Computed values

At the RPBE level, a (110)-oriented Pt₅ZnAl₂ surface [Cmmm, orthorhombic] shows a work function of 4.41 eV.